Computed values

wurtzite AlN (No. 186), pair made of Mg at the Al position and Zr at the Al position, charge -1, spin 1/2, about Cs symmetry, nucleus: Al with 4 N at 1.84 to 1.90 Å, 3.25 Å from the atom with the most spin, mean of 2 alike; PBEsol on HSE06 geometries (remark: the isotropic part lacks core polarization); ²⁷Al Fermi contact coupling A_iso: 14.4 MHz; ²⁷Al dipolar hyperfine coupling b (A_∥ = a_iso + 2b): 1.25 MHz